- HfZrS2Te2 (P3m1): r2SCAN+D3(BJ)-ATM E_form -1.4 eV/atom